DFT results

PBE predicts that CdGeN2 [#156] has a volume of 14.1 Å³/atom. PET-MAD-S 1.6 (machine-learned potential) gives Hg3Pb3Se2Te4 [#156] an energy of formation of -0.30 eV/atom.